Calculated properties

* isolated neutral Zr–Ag diatomic system, lowest-energy state found, with respect to the isolated atoms: scalar-relativistic Hartree-Fock (remark: not checked against measurements) interaction energy (2.2 Å apart) 1.746 eV, interaction energy (2.4 Å apart) 0.500 eV
* an isolated pair of neutral Al and Re atoms, lowest electronic state found, relative to the separate atoms: scalar-relativistic LDA (remark: not checked against measurements; lacks spin-orbit coupling, which matters here) interaction energy (1.5 Å apart) 11.11 eV, interaction energy (1.6 Å apart) 6.269 eV, interaction energy (1.8 Å apart) 0.731 eV, interaction energy (2 Å apart) -1.599 eV, interaction energy (2.2 Å apart) -2.284 eV
* an isolated pair of neutral Ti and Ru atoms, lowest electronic state found, relative to the separate atoms: scalar-relativistic CCSD(T) (remark: not checked against measurements) interaction energy (1.6 Å apart) -3.350 eV
* isolated neutral Ca–Xe diatomic system, lowest-energy state found, with respect to the isolated atoms: scalar-relativistic ωB97M-V (remark: not checked against measurements) interaction energy (3.25 Å apart) 0.313 eV, interaction energy (3.5 Å apart) 0.173 eV, interaction energy (3.75 Å apart) 0.084 eV, interaction energy (4 Å apart) 0.031 eV, interaction energy (4.4 Å apart) -0.009 eV
* isolated neutral Pd–Au diatomic system, lowest-energy state found, with respect to the isolated atoms: scalar-relativistic LDA (remark: not checked against measurements) interaction energy (0.9 Å apart) 444.5 eV, interaction energy (1 Å apart) 276.3 eV, interaction energy (1.1 Å apart) 176.0 eV, interaction energy (1.2 Å apart) 112.9 eV, interaction energy (1.3 Å apart) 72.36 eV, interaction energy (1.4 Å apart) 45.50 eV
* an isolated pair of neutral Ca and Hf atoms, lowest electronic state found, relative to the separate atoms: scalar-relativistic r²SCAN (remark: not checked against measurements) interaction energy (0.7 Å apart) 600.2 eV, interaction energy (0.8 Å apart) 359.8 eV, interaction energy (0.9 Å apart) 221.3 eV
* an isolated pair of neutral Y and Os atoms, lowest electronic state found, relative to the separate atoms: scalar-relativistic CCSD(T) (remark: not checked against measurements; lacks spin-orbit coupling, which matters here; less sure, as one determinant describes the pair poorly) interaction energy (2 Å apart) -2.791 eV
* isolated neutral Kr–La diatomic system, lowest-energy state found, with respect to the isolated atoms: scalar-relativistic r²SCAN (remark: not checked against measurements) interaction energy (0.35 Å apart) 7928.8 eV, interaction energy (0.4 Å apart) 5418.6 eV, interaction energy (0.45 Å apart) 3849.3 eV, interaction energy (0.5 Å apart) 2837.6 eV, interaction energy (0.6 Å apart) 1646.1 eV, interaction energy (0.7 Å apart) 975.0 eV
* isolated neutral Cr–Tl diatomic system, lowest-energy state found, with respect to the isolated atoms: scalar-relativistic CCSD(T) (remark: not checked against measurements; lacks spin-orbit coupling, which matters here) interaction energy (1.8 Å apart) 7.240 eV, interaction energy (2 Å apart) 2.714 eV, interaction energy (2.2 Å apart) 0.397 eV, interaction energy (2.4 Å apart) -0.590 eV, interaction energy (2.6 Å apart) -1.007 eV
* isolated neutral Xe–Os diatomic system, lowest-energy state found, with respect to the isolated atoms: scalar-relativistic r²SCAN (remark: not checked against measurements; lacks spin-orbit coupling, which matters here) interaction energy (2 Å apart) 4.830 eV, interaction energy (2.2 Å apart) 2.161 eV, interaction energy (2.4 Å apart) 0.938 eV, interaction energy (2.6 Å apart) 0.342 eV, interaction energy (2.8 Å apart) 0.090 eV, interaction energy (3 Å apart) -0.011 eV
* an isolated pair of neutral Ge and Nb atoms, lowest electronic state found, relative to the separate atoms: scalar-relativistic Hartree-Fock (remark: not checked against measurements) interaction energy (0.7 Å apart) 619.1 eV, interaction energy (0.8 Å apart) 373.5 eV, interaction energy (0.9 Å apart) 237.4 eV, interaction energy (1 Å apart) 155.2 eV, interaction energy (1.1 Å apart) 102.2 eV, interaction energy (1.2 Å apart) 67.44 eV
* isolated neutral Mn–La diatomic system, lowest-energy state found, with respect to the isolated atoms: scalar-relativistic MP2 (remark: not checked against measurements) interaction energy (0.9 Å apart) 230.0 eV, interaction energy (1 Å apart) 135.8 eV, interaction energy (1.1 Å apart) 80.67 eV
* isolated neutral Mg–Si diatomic system, lowest-energy state found, with respect to the isolated atoms: scalar-relativistic CCSD(T) (remark: not checked against measurements) interaction energy (0.1 Å apart) 12417.5 eV, interaction energy (0.125 Å apart) 8720.7 eV, interaction energy (0.15 Å apart) 6438.0 eV, interaction energy (0.2 Å apart) 3809.2 eV, interaction energy (0.25 Å apart) 2400.7 eV, interaction energy (0.3 Å apart) 1593.3 eV
* an isolated pair of neutral Zn and Nb atoms, lowest electronic state found, relative to the separate atoms: scalar-relativistic ωB97M-V (remark: not checked against measurements) interaction energy (2.2 Å apart) 0.520 eV, interaction energy (2.4 Å apart) -0.051 eV, interaction energy (2.6 Å apart) -0.295 eV
* an isolated pair of neutral S atoms, lowest electronic state found, relative to the separate atoms: scalar-relativistic Hartree-Fock (remark: not checked against measurements) interaction energy (1 Å apart) 72.93 eV, interaction energy (1.1 Å apart) 45.44 eV, interaction energy (1.2 Å apart) 26.82 eV, interaction energy (1.3 Å apart) 14.73 eV, interaction energy (1.4 Å apart) 7.129 eV, interaction energy (1.5 Å apart) 2.499 eV
* isolated neutral Na–Ru diatomic system, lowest-energy state found, with respect to the isolated atoms: scalar-relativistic MP2 (remark: not checked against measurements) interaction energy (2 Å apart) 0.672 eV, interaction energy (2.2 Å apart) -0.302 eV, interaction energy (2.4 Å apart) -0.771 eV
* isolated neutral F–Br diatomic system, lowest-energy state found, with respect to the isolated atoms: scalar-relativistic MP2 (remark: not checked against measurements) interaction energy (0.45 Å apart) 878.4 eV, interaction energy (0.5 Å apart) 650.0 eV, interaction energy (0.6 Å apart) 377.3 eV, interaction energy (0.7 Å apart) 223.2 eV, interaction energy (0.8 Å apart) 128.9 eV, interaction energy (0.9 Å apart) 72.91 eV
* isolated neutral La–Ta diatomic system, lowest-energy state found, with respect to the isolated atoms: scalar-relativistic Hartree-Fock (remark: not checked against measurements) interaction energy (0.9 Å apart) 498.2 eV, interaction energy (1 Å apart) 317.2 eV
* an isolated pair of neutral Ru and W atoms, lowest electronic state found, relative to the separate atoms: scalar-relativistic Hartree-Fock (remark: not checked against measurements; lacks spin-orbit coupling, which matters here) interaction energy (1.1 Å apart) 135.7 eV, interaction energy (1.2 Å apart) 82.65 eV, interaction energy (1.3 Å apart) 50.19 eV, interaction energy (1.4 Å apart) 30.40 eV, interaction energy (1.5 Å apart) 18.41 eV, interaction energy (1.6 Å apart) 11.43 eV
* isolated neutral C–Ne diatomic system, lowest-energy state found, with respect to the isolated atoms: scalar-relativistic MP2 (remark: not checked against measurements) interaction energy (0.07 Å apart) 7916.9 eV, interaction energy (0.1 Å apart) 4736.1 eV, interaction energy (0.125 Å apart) 3329.7 eV, interaction energy (0.15 Å apart) 2445.1 eV, interaction energy (0.2 Å apart) 1451.2 eV, interaction energy (0.25 Å apart) 953.2 eV
* isolated neutral Zn–Cs diatomic system, lowest-energy state found, with respect to the isolated atoms: scalar-relativistic CCSD(T) (remark: not checked against measurements) interaction energy (2.8 Å apart) 0.928 eV, interaction energy (3 Å apart) 0.540 eV, interaction energy (3.25 Å apart) 0.251 eV, interaction energy (3.5 Å apart) 0.097 eV, interaction energy (3.75 Å apart) 0.020 eV
* isolated neutral Te–I diatomic system, lowest-energy state found, with respect to the isolated atoms: scalar-relativistic r²SCAN (remark: not checked against measurements) interaction energy (0.8 Å apart) 790.9 eV, interaction energy (0.9 Å apart) 505.6 eV, interaction energy (1 Å apart) 325.4 eV, interaction energy (1.1 Å apart) 213.8 eV, interaction energy (1.2 Å apart) 143.9 eV, interaction energy (1.3 Å apart) 98.60 eV
* an isolated pair of neutral C and W atoms, lowest electronic state found, relative to the separate atoms: scalar-relativistic PBE0 (remark: not checked against measurements) interaction energy (0.5 Å apart) 674.3 eV, interaction energy (0.6 Å apart) 374.6 eV, interaction energy (0.7 Å apart) 213.5 eV
* isolated neutral N–Y diatomic system, lowest-energy state found, with respect to the isolated atoms: scalar-relativistic ωB97M-V (remark: not checked against measurements) interaction energy (0.15 Å apart) 9087.0 eV, interaction energy (0.2 Å apart) 5304.7 eV, interaction energy (0.25 Å apart) 3428.6 eV, interaction energy (0.3 Å apart) 2276.1 eV, interaction energy (0.35 Å apart) 1555.0 eV, interaction energy (0.4 Å apart) 1094.9 eV
* an isolated pair of neutral Li and Si atoms, lowest electronic state found, relative to the separate atoms: scalar-relativistic LDA (remark: not checked against measurements) interaction energy (0.25 Å apart) 694.7 eV, interaction energy (0.3 Å apart) 497.2 eV, interaction energy (0.35 Å apart) 367.6 eV, interaction energy (0.4 Å apart) 273.9 eV, interaction energy (0.45 Å apart) 205.0 eV, interaction energy (0.5 Å apart) 154.2 eV
* isolated neutral Xe–Ta diatomic system, lowest-energy state found, with respect to the isolated atoms: scalar-relativistic PBE0 (remark: not checked against measurements) interaction energy (0.4 Å apart) 8450.7 eV, interaction energy (0.45 Å apart) 5837.9 eV, interaction energy (0.5 Å apart) 4169.3 eV, interaction energy (0.6 Å apart) 2285.7 eV, interaction energy (0.7 Å apart) 1311.0 eV, interaction energy (0.8 Å apart) 779.8 eV
* isolated neutral F–Sr diatomic system, lowest-energy state found, with respect to the isolated atoms: scalar-relativistic r²SCAN (remark: not checked against measurements) interaction energy (0.15 Å apart) 11265.7 eV, interaction energy (0.2 Å apart) 6607.2 eV, interaction energy (0.25 Å apart) 4191.8 eV, interaction energy (0.3 Å apart) 2755.3 eV, interaction energy (0.35 Å apart) 1876.2 eV, interaction energy (0.4 Å apart) 1322.0 eV
* isolated neutral Mg–Ru diatomic system, lowest-energy state found, with respect to the isolated atoms: scalar-relativistic PBE0 (remark: not checked against measurements) interaction energy (1.8 Å apart) 2.419 eV, interaction energy (2 Å apart) 0.543 eV, interaction energy (2.2 Å apart) -0.207 eV, interaction energy (2.4 Å apart) -0.618 eV
* isolated neutral N–Hf diatomic system, lowest-energy state found, with respect to the isolated atoms: scalar-relativistic PBE0 (remark: not checked against measurements; lacks spin-orbit coupling, which matters here) interaction energy (1.4 Å apart) -1.763 eV, interaction energy (1.5 Å apart) -4.127 eV
* isolated neutral Mo–Te diatomic system, lowest-energy state found, with respect to the isolated atoms: scalar-relativistic CCSD(T) (remark: not checked against measurements) interaction energy (1.4 Å apart) 52.21 eV, interaction energy (1.5 Å apart) 34.43 eV, interaction energy (1.6 Å apart) 21.60 eV, interaction energy (1.8 Å apart) 7.262 eV, interaction energy (2 Å apart) 1.090 eV, interaction energy (2.2 Å apart) -1.520 eV
* isolated neutral Be–Sb diatomic system, lowest-energy state found, with respect to the isolated atoms: scalar-relativistic ωB97M-V (remark: not checked against measurements) interaction energy (0.125 Å apart) 9322.0 eV, interaction energy (0.15 Å apart) 6804.0 eV, interaction energy (0.2 Å apart) 4032.5 eV, interaction energy (0.25 Å apart) 2554.2 eV, interaction energy (0.3 Å apart) 1686.0 eV, interaction energy (0.35 Å apart) 1160.7 eV
* isolated neutral O–La diatomic system, lowest-energy state found, with respect to the isolated atoms: scalar-relativistic LDA (remark: not checked against measurements) interaction energy (0.2 Å apart) 8107.4 eV, interaction energy (0.25 Å apart) 4975.5 eV, interaction energy (0.3 Å apart) 3280.9 eV, interaction energy (0.4 Å apart) 1618.1 eV, interaction energy (0.45 Å apart) 1164.5 eV, interaction energy (0.5 Å apart) 852.5 eV